At the r²SCAN, averaged at 300 K level, Pb2HgBr6 [#2] shows an average effective mass of holes of 1.39 m_0.
At the DFT (r2SCAN) level, Sc4O4(OH)3F [#8] shows a mean atomic volume of 10.1 A^3/atom.
At the hybrid DFT (HSE06) level, CsAgTe [P4/nmm] shows a calculated smallest direct gap of 1.87 eV.
Experimentally, NbReSi (phase not stated) has a superconducting temperature of 5.1 K. At the isotropic Eliashberg theory in PBEsol level, NbReSi [#189] shows a superconducting Tc within the isotropic approximation to Eliashberg theory of 7.3 K.
According to r²SCAN+rVV10, KI5O13 [P1] has a mean atomic volume of 15.9 A^3/atom.
According to DFT (r2SCAN), KPt2S3 [#166] has a high-frequency dielectric constant of 7.55, a lowest optical phonon frequency of 50 cm-1, a maximum phonon frequency ω_max at Γ (with NAC) of 353 cm-1 and a frequency of K vibrating in phase with its periodic images of 98 cm-1.
According to DD-r²SCANH with spin-orbit coupling, SrHfF6 [#67] has a difference between the lowest direct and fundamental band gaps (E_dir − Eg) in DD-r2SCANH of 0.00 eV.
At the r²SCAN+rVV10 level, IBrCl [#12] shows a calculated smallest direct gap of 1.67 eV.